Calculated properties

14H-silicon carbide, biaxial ε∥ = -0.8%, (0001) plane
functional: PBE+D3(BJ)
hole conductivity effective mass (directional harmonic mean): 0.745 m_e
experiment: unstrained SiC (phase not stated): hole mass = 1 m_e